compound; symmetry; method; mean atomic volume [Å³/atom]
Os2Nd3O10; C2/m; r2SCAN; 13